GaNi7As2Te2 (I4/mmm) by r²SCAN → ρ × λ (worst axis) 87.0 ×10⁻¹⁶ Ω m²
Ni4Nb (Imma) by r²SCAN → interband contribution to ε_2 at 0.5 eV 56, interband contribution to ε_2 at 0.75 eV 57, interband contribution to ε_2 at 1 eV 54, interband contribution to ε_2 at 1.25 eV 52, interband contribution to ε_2 at 1.5 eV 47, interband contribution to ε_2 at 2 eV 46
Ni3CdCs4F12 (R-3m) by r2SCAN+U → elastic constant C11 83.3 GPa, elastic constant C12 35.4 GPa, elastic constant C13 36.9 GPa, elastic constant C33 104 GPa, elastic constant C44 23.3 GPa, elastic constant C14 -0.8 GPa
In2PdIr (P4/mmm) by r²SCAN → bare conduction-electron plasma energy E_p 6.57 eV, minimum unscreened ħω_p over polarizations 5.03 eV, lowest plasmon frequency 12.13 eV, −ε′/ε″ (633 nm) 0.12, total solar absorptance of an opaque surface 40 %, VLT (10 nm film) 42 %
MgCa3Li2Si2N6 (C2/m) by r²SCAN → electron band mass 0.97 mₑ
SnFeTl2F6 (Pmmn) by HSE06 → calculated direct band gap 2.30 eV, calculated band-gap energy (incl. SOC) 2.15 eV
RuNi3Ca2P4 (P-4m2) by HSE06 → calculated band gap E_g 0.00 eV
Ni3Ge2S2 (R-3m) by r²SCAN → reflectance (λ = 450 nm) 47 %, reflectance (λ = 550 nm) 50 %, reflectance (λ = 633 nm) 52 %, reflectance (λ = 650 nm) 52 %
RuSnTe (P21/c) by r²SCAN → average partial charge on tin by Bader partitioning 0.54 e, average partial charge on ruthenium by Bader partitioning -0.35 e, average partial charge on tellurium by Bader partitioning -0.19 e
C4H8Br2CdN8 (P21/c) by r2SCAN+rVV10 → G 9.0 GPa, elastic modulus (E) 23.5 GPa, Poisson's ratio (μ) 0.31, density 2.66 g/cm³, modulus of hydrostatic compression 17.1 GPa, A_U 3.2
Sc3IrSi3 (Pnma) by r²SCAN (remark: metallic, and in good metals electrons carry most of the heat) → ratio of bulk to shear moduli (K/G) 1.55, longitudinal acoustic velocity 6.62 km s⁻¹, transverse acoustic velocity 3.90 km s⁻¹, average speed of sound 4.32 km s⁻¹, Debye temperature 500 K, minimum phonon thermal conductivity 1.2 W/m·K
molybdenum tetrafluoride (P1) by r2SCAN+U+rVV10 → net magnetization 0.00 μB/atom